DFT results

monoclinic Ir-Co-Ni-Rh compound Ir₂Co₈NiRh (C2, No. 5) was studied in DFT-PBEsol, where its average nearest-neighbor distance at the 12-coordinate Rh site equals 2.548 Å. Within DFT-r2SCAN, monoclinic Rh-Ni-Cu compound Rh₃Ni₃Cu (Cm, No. 8) is found to have an average nearest-neighbor distance at the 12-coordinate Rh site of 2.598 Å. Within DFT-PBEsol, CrWRh10 (Cm) is found to have an average nearest-neighbor distance at the 12-coordinate Rh site of 2.675 Å. monoclinic Rh-Ag-Cu compound Rh₆AgCu (C2/m, No. 12) was studied in DFT-PBEsol, where its average nearest-neighbor distance at the 12-coordinate Rh site equals 2.681 Å. Within DFT-r2SCAN, Rh2NiAg3 (C2/m) is found to have an average nearest-neighbor distance at the 12-coordinate Rh site of 2.783 Å. Within DFT-r2SCAN, monoclinic Co-Rh compound Co₆Rh (C2/m, No. 12) is found to have an average nearest-neighbor distance at the 12-coordinate Rh site of 2.563 Å. Within DFT-PBEsol, monoclinic Co-Rh compound Co₈Rh₃ (C2/m, No. 12) is found to have an average nearest-neighbor distance at the 12-coordinate Rh site of 2.531 Å. Within DFT-PBEsol, Rh3Co4Ag (Cm) is found to have an average nearest-neighbor distance at the 12-coordinate Rh site of 2.652 Å.